Ir(111) with adsorbed MoF₆ and no other surface species or termination layer, coverage 0.98 per nm², intact | vdW-DF2 (remark: partly dissociated, with a bond stretched by over 18%) | shortest bond from adsorbate Mo to surface Ir 2.43 Å